First-principles data

- cubic H1 K1 in Fm-3m: BLYP lattice constant a 5.749 Å; vs measured: a = 5.708 Å (fcc)